Calculated properties

## gas-phase reaction ZrCl3(NEt2) → ZrHCl3 + EtN=CHMe
transition-state theory on CCSD(T)//PBE0-D3(BJ) results
remark: not checked against measurements; the saddle lies below the separated products
common logarithm of the unimolecular rate coefficient in the high-pressure limit (s⁻¹), 200 °C: -6.3
common logarithm of the unimolecular rate coefficient in the high-pressure limit (s⁻¹), 300 °C: -2.8
common logarithm of the unimolecular rate coefficient in the high-pressure limit (s⁻¹), 400 °C: -0.4

## cubic tungsten mononitride (space group #221), interstitial zinc (Zn(i)) diffusion
r2SCAN results
net atomic charge of Zn from Bader analysis, lowest-energy state: 1.22 e
magnetic moment of the zinc atom in the minimum-energy configuration: 0.0 μ_B
defect-induced volume change upon relaxation, lowest-energy state: 7.8 Å^3
shortest Zn-N distance in the lowest-energy state: 2.08 angstrom

## the gas-phase ligand exchange HfI4 + Si2H6 → HfHI3 + SiH3SiH2I
PW6B95-D3(BJ)//ωB97X-D3(BJ) results
remark: not checked against measurements; the saddle lies below the separated products
enthalpy barrier at 298 K with respect to the free reactants on the singlet potential energy surface: 77.3 kJ/mol

## an adlayer of SiF on Si-terminated HfSi(210) (axes b < c < a), 1.07 nm² cell
RPBE//rev-vdW-DF2 results
remark: not checked against measurements
average formation energy ΔE_form per adsorbed species at 15.0 adsorbates/nm², with gaseous HF, SiH4 and H2 as references: -0.40 eV

## amorphous HfO2 with 6.7 OH per nm², (cyclopentadienyl)tris(dimethylamido)hafnium adsorbed on a full inhibitor layer of (dimethylamino)trimethylsilane (bound by SiMe3(NMe2) + H* → SiC3H9* + C2H7N; 2.5 per nm²), 1.19 nm² cell
ωB97M-V//r²SCAN+rVV10 results
remark: not checked against measurements; one patch of a glass that a learned potential made
E_ads of the molecule (negative = bound): -1.02 eV

## [TeO2(OH)]⁻(aq), TPY-3 geometry, singlet spin state
ωB97M-V/SMD//B3LYP-D4 with no outer waters results
Te–oxo Wiberg bond index: 1.04
WBO(Te–OH): 0.62

## CF2 on a Si(100)-(2×1) slab whose dimer atoms each carry one F, coverage 0.85 × 10¹⁴ cm⁻², molecular state
r²SCAN+rVV10 results
remark: at best metastable, as a reacted form is lower in r2SCAN+rVV10
closest nonbonded contact between adsorbate C and surface Si: 3.44 angstrom
largest C-F bond length change upon adsorption: -0.012 angstrom

## the gas-phase dissociative ionization e⁻ + TaF5(NH3) → TaF4(NH3) + F⁺ + 2 e⁻
ωB97M-V//ωB97X-D3(BJ) results
remark: not checked against measurements
minimum energy thermochemically required for the reaction at 0 K: 23.72 eV

## diamond (space group Fd-3m) doped with 1.56 at.% substitutional nitrogen on carbon sites (2.8×10²¹ atoms/cm³), neutral impurities periodically arranged on sites of 3m symmetry, undoped crystal's r2SCAN cell dimensions, no spin-orbit interaction
r2SCAN results
remark: not checked against measurements
energy shift on doping of the lowest component of the split valence band maximum in the minority-spin channel: -0.099 eV
spectral weight of the lowest minority-spin level formed by the splitting of the top of the valence band: 66 %
shift due to doping of the second-lowest minority-spin level arising from the splitting of the valence band maximum (VBM): 0.171 eV
spectral weight of the second-lowest VBM-derived level (minority spin): 30 %

## gas-phase reaction GeF4 + NH3 → GeF3(NH2) + HF
ωB97M(2)//PBE0-D3(BJ) results
remark: not checked against measurements; the barrier from the reactants' complex may be much higher
one-step enthalpic barrier at 298 K, measured from the isolated reactants: 41.8 kJ/mol

## wurtzite AlN with Sc on 16.7% of the cation sites, (0001) film at -1% biaxial strain, one quasi-random Al40Sc8N48 cell, single domain
PBEsol results
remark: not checked against measurements
out-of-plane d33,f of a substrate-clamped film: 6.20 pm/V

## gaseous LaCl3(PH3), name: trichloro(phosphine)lanthanum
binary-encounter-Bethe (BEB) theory on Hartree-Fock orbitals with an ωB97M-V threshold results
remark: not checked against measurements; Hartree-Fock's electronic state may differ from DFT's
maximum total EI cross section: 19.2 Å²
electron energy at the peak of the ionisation cross section: 66 eV